Simulation summary

Cr incorporated on the Al sublattice (Cr_Al) in wurtzite AlN (No. 186) (charge -1, spin 2, about C3v symmetry, nucleus: Al with 4 N at 1.88 to 1.90 Å, 5.36 Å from the atom with the most spin, mean of 6 alike) was studied in PBEsol on HSE06 geometries, where its e²qQ/h of ²⁷Al equals 1.91 MHz and its N↑ − N↓ in the atom's Voronoi cell equals 0.001 electrons.